Computed values

monoclinic HfO2 [#14], C_O, on O bonded to 4 Hf at 2.20 Å on average, magnetization 0 μB per cell at charge 0 and 1 μB per cell at charge -1 / DD-r2SCAN (remark: one charge is never the lowest (negative U); a lower electronic state was found; one vibration describes it poorly; from an extrapolated curve; such barriers missed their lab check, and real ones can be far lower) / classical capture barrier from the configuration-coordinate curves (electron capture at charge 0): 0.00 eV / Marcus capture barrier (electron capture at charge 0): 0.03 eV
beta-Si3N4, Y_Si, total magnetic moment 1 μB for q = 0 and 0 μB for q = -1 / DD-r2SCAN (remark: from an extrapolated curve; such barriers missed their lab check, and real ones can be far lower) / classical capture barrier from the configuration-coordinate curves (hole capture at charge -1): 0.07 eV